Calculated properties

Compound  Case  Method  Remark  Result
amorphous In-Ga oxide (In:Ga = 1:2)  Ga atom (bonded to 5 O; 2.79 Å from the defect) at an O vacancy (charge +2; the missing O was bonded to 1 In and 2 Ga; nearest metals In at 2.4 Å, Ga at 2.5 Å, Ga at 2.6 Å, Ga at 2.8 Å and Ga at 3.2 Å)  r²SCAN  such values missed their lab check; a learned potential made the glass; includes a lasting rearrangement of the glass  gallium-71 quadrupolar coupling C_Q -20.5 MHz; η (EFG) 0.79
amorphous InGaZnO_x (In/Ga/Zn molar ratio 1/4/1)  Ga atom (bonded to 5 O at 1.85 to 2.26 Å), defect-free, quenched sample 3  r2SCAN with semicore states  such values missed their lab check; a learned potential made the glass  gallium-71 quadrupolar coupling C_Q -19.6 MHz
amorphous InGaZnO_x (In/Ga/Zn molar ratio 1/3/6)  Ga atom (with a share of the trapped electrons; neighbours O at 1.91, 1.93 and 1.96 Å; nearest metal Zn at 2.55 Å; 1.65 Å from the defect) at an O vacancy with one H 2.5 Å away (charge -1; as H on metal; the missing O was bonded to 1 Ga and 2 Zn; the metals nearest to the vacant site are Zn at 1.3 Å, Ga at 1.7 Å, Ga at 2.8 Å, Zn at 2.9 Å and Zn at 3.4 Å)  LAK on r2SCAN geometries  such values missed their lab check; a learned potential made the glass; metals trap two of the electrons, and in HSE06 such forms are almost never as stable as charge +1  gallium-71 quadrupolar coupling C_Q -27.2 MHz; η (EFG) 0.30
amorphous InGaZnO_x (In/Ga/Zn molar ratio 5/1/3)  Ga atom (bonded to 4 O; to 5 O without the defect; 3.56 Å from the defect) at an O vacancy holding one H (charge -1; as H on metal; the missing O was bonded to 2 In and 2 Zn; nearest metals In at 1.7 Å, In at 2.0 Å, Zn at 2.3 Å, Zn at 2.9 Å and Ga at 3.6 Å)  HSE06 on r2SCAN geometries  such values missed their lab check; a learned potential made the glass; it may ionize in a larger cell; metals trap two of the electrons, and in HSE06 such forms are almost never as stable as charge +1  gallium-71 quadrupolar coupling C_Q 9.4 MHz
amorphous In-Ga oxide (In:Ga = 1:1)  Ga atom (bonded to 4 O; 3.53 Å from the defect) at an O vacancy holding one H (charge +1; as H on metal; the missing O was bonded to 1 In and 2 Ga; nearest metals Ga at 1.9 Å, In at 2.2 Å, Ga at 2.4 Å, Ga at 2.9 Å and Ga at 3.5 Å)  HSE06 on r2SCAN geometries  such values missed their lab check; a learned potential made the glass  gallium-71 quadrupolar coupling C_Q 15.4 MHz
Ga-Zn-O in the amorphous phase (Ga:Zn at. ratio 5:1)  Ga atom (bonded to 5 O; 3.23 Å from the defect) at interstitial H (charge -1; as H on metal; nearest metals Ga at 1.7 Å, Zn at 1.7 Å, Ga at 3.0 Å, Ga at 3.1 Å and Ga at 3.2 Å)  r²SCAN  such values missed their lab check; a learned potential made the glass; usually not the lowest form at this charge; includes a lasting rearrangement of the glass  gallium-71 quadrupolar coupling C_Q -12.5 MHz; η (EFG) 0.81
Ga<sub>2</sub>O<sub>3</sub> in the amorphous state  Ga atom (neighbours O at 1.90, 1.93, 2.04, 2.05, 2.10 and 2.12 Å; nearest metal Ga at 2.87 Å; 2.66 Å from the defect) at interstitial H (charge +1; as a hydroxyl; nearest metals Ga at 2.3 Å, Ga at 2.6 Å, Ga at 2.7 Å, Ga at 2.7 Å and Ga at 2.9 Å)  HSE06 on r2SCAN geometries  such values missed their lab check; a learned potential made the glass  gallium-71 quadrupolar coupling C_Q 9.4 MHz; η (EFG) 0.76
Ga-Zn-O in the amorphous phase (Ga:Zn at. ratio 2:1)  Ga atom (bonded to 4 O; 3.56 Å from the defect) at an O vacancy (charge +2; the missing O was bonded to 2 Ga and 1 Zn; nearest metals Zn at 2.2 Å, Ga at 2.7 Å, Ga at 3.3 Å, Ga at 3.5 Å and Zn at 3.5 Å)  r²SCAN  such values missed their lab check; a learned potential made the glass  gallium-71 quadrupolar coupling C_Q -12.0 MHz; η (EFG) 0.74
amorphous InGaZnO_x (In/Ga/Zn molar ratio 1/3/2)  Ga atom (bonded to 5 O; 2.34 Å from the defect) at interstitial H (charge +1; as a hydroxyl; nearest metals Ga at 2.3 Å, Ga at 2.4 Å, Zn at 2.5 Å, Zn at 2.9 Å and Ga at 3.1 Å)  r²SCAN  such values missed their lab check; a learned potential made the glass; includes a lasting rearrangement of the glass  gallium-71 quadrupolar coupling C_Q 12.0 MHz; η (EFG) 0.28
amorphous InGaZnO_x (In/Ga/Zn molar ratio 1/2/1)  Ga atom (bonded to 4 O at 1.79 to 1.92 Å), defect-free, quenched sample 5  LAK on r2SCAN geometries  such values missed their lab check; a learned potential made the glass  gallium-71 quadrupolar coupling C_Q -20.3 MHz
In-Ga-O in the amorphous phase (In:Ga at. ratio 2:1)  Ga atom (bonded to 4 O; 2.45 Å from the defect) at interstitial H (charge -1; as a hydroxyl; nearest metals Ga at 2.3 Å, Ga at 2.4 Å, In at 2.6 Å, In at 2.8 Å and Ga at 3.0 Å)  LAK on r2SCAN geometries  such values missed their lab check; a learned potential made the glass; it may ionize in a larger cell; metals trap two of the electrons, and in HSE06 such forms are almost never as stable as charge +1; includes a lasting rearrangement of the glass  gallium-71 quadrupolar coupling C_Q -14.6 MHz
In-Ga-O in the amorphous phase (In:Ga at. ratio 1:5)  Ga atom (bonded to 5 O; 2.53 Å from the defect) at an O vacancy (charge +2; the missing O was bonded to 1 In and 2 Ga; nearest metals Ga at 2.5 Å, In at 2.7 Å, In at 3.4 Å, Ga at 3.6 Å and Ga at 3.7 Å)  r²SCAN  such values missed their lab check; a learned potential made the glass; includes a lasting rearrangement of the glass  gallium-71 quadrupolar coupling C_Q 34.4 MHz; η (EFG) 0.22
amorphous InGaZnO_x (In/Ga/Zn molar ratio 2/3/1)  Ga atom (bonded to 4 O; 3.76 Å from the defect) at interstitial H (charge -1; as H on metal; nearest metals In at 1.7 Å, Zn at 2.7 Å, Zn at 2.9 Å, Ga at 3.3 Å and Ga at 3.8 Å)  LAK on r2SCAN geometries  such values missed their lab check; a learned potential made the glass; usually not the lowest form at this charge; includes a lasting rearrangement of the glass  gallium-71 quadrupolar coupling C_Q 21.0 MHz
amorphous Ga-Zn oxide (Ga:Zn = 1:1)  Ga atom (bonded to 4 O; 2.57 Å from the defect) at an O vacancy (charge +2; the missing O was bonded to 2 Ga and 1 Zn; nearest metals Ga at 1.7 Å, Ga at 2.0 Å, Zn at 2.3 Å, Ga at 2.6 Å and Ga at 2.7 Å)  HSE06 on r2SCAN geometries  such values missed their lab check; a learned potential made the glass; the sign means little, as η is near 1  gallium-71 quadrupolar coupling C_Q 28.7 MHz
amorphous InGaZnO_x (In/Ga/Zn molar ratio 3/2/1)  Ga atom (with a share of the trapped electrons; neighbours O at 1.84, 1.91 and 1.96 Å; nearest metal Ga at 2.54 Å; 3.81 Å from the defect) at an O vacancy holding one H (charge -1; as H on metal; the missing O was bonded to 2 In and 2 Ga; nearest metals Ga at 1.7 Å, Ga at 1.9 Å, In at 2.9 Å, In at 3.4 Å and In at 3.4 Å)  HSE06 on r2SCAN geometries  such values missed their lab check; a learned potential made the glass; it may ionize in a larger cell; metals trap two of the electrons, and in HSE06 such forms are almost never as stable as charge +1; includes a lasting rearrangement of the glass  gallium-71 quadrupolar coupling C_Q 15.5 MHz; η (EFG) 0.69
amorphous InGaZnO_x (In/Ga/Zn molar ratio 2/1/1)  Ga atom (with a share of the trapped electrons; neighbours O at 1.85, 1.85 and 2.00 Å; nearest metal Ga at 2.43 Å; 1.7 Å from the defect) at an O vacancy (charge 0; the missing O was bonded to 1 In and 2 Ga; nearest metals Ga at 1.1 Å, Ga at 1.7 Å, In at 2.6 Å, In at 3.0 Å and Zn at 3.3 Å)  HSE06 on r2SCAN geometries  such values missed their lab check; a learned potential made the glass  gallium-71 quadrupolar coupling C_Q 26.6 MHz; η (EFG) 0.24
Ga-Zn-O in the amorphous phase (Ga:Zn at. ratio 1:2)  Ga atom (bonded to 4 O; 2.72 Å from the defect) at interstitial H (charge -1; as a hydroxyl; nearest metals Zn at 2.5 Å, Zn at 2.6 Å, Ga at 2.7 Å, Zn at 2.7 Å and Ga at 2.7 Å)  HSE06 on r2SCAN geometries  such values missed their lab check; a learned potential made the glass; metals trap two of the electrons, and in HSE06 such forms are almost never as stable as charge +1; includes a lasting rearrangement of the glass  gallium-71 quadrupolar coupling C_Q 19.5 MHz
amorphous InGaZnO4 (cooled at 3 K/ps)  Ga atom (bonded to 4 O; 3.71 Å from the defect) at an O vacancy (charge +2; the missing O was bonded to 2 Ga and 2 Zn; nearest metals Ga at 2.1 Å, Zn at 2.2 Å, Zn at 2.3 Å, Ga at 2.4 Å and In at 3.4 Å)  r²SCAN  such values missed their lab check; a learned potential made the glass  gallium-71 quadrupolar coupling C_Q 18.7 MHz; η (EFG) 0.49
In-Ga-O in the amorphous phase (In:Ga at. ratio 3:1)  Ga atom (bonded to 5 O; 2.88 Å from the defect) at interstitial H (charge -1; as H on metal; nearest metals Ga at 1.7 Å, In at 2.3 Å, Ga at 2.9 Å, Ga at 3.2 Å and In at 3.3 Å)  r²SCAN  such values missed their lab check; a learned potential made the glass; usually not the lowest form at this charge; the sign means little, as η is near 1  gallium-71 quadrupolar coupling C_Q -11.8 MHz; η (EFG) 0.94